DFT results

The reaction O-SiH2(NMe2)* + NH3 → O-SiH2(NH2)* + HNMe2 (co-reactant's ligand exchange; following O-H* + SiH2(NMe2)2 → O-SiH2(NMe2)* + HNMe2; the grafted Si is bonded to one O of the surface) on α-cristobalite SiO$_2$(101) with a single-silanol surface concentration of 4.9 × 10¹⁴ cm⁻² (computational cell spanning 1.63 nm^2) was studied in HSE06-D3(BJ)//r²SCAN+rVV10 with a ωB97M-V cluster correction (remark: r2SCAN+rVV10 missed its lab check on barriers; a higher saddle may lie on the way), where its activation energy E$_a$ measured from the adsorbed state equals 0.81 eV, its E$_{TS}$ relative to the separated reactants equals 0.22 eV, its reverse barrier from the adsorbed products equals 0.52 eV and its overall E$_a$ (max. rise from any state to a later state, incl. desorption) equals 0.81 eV.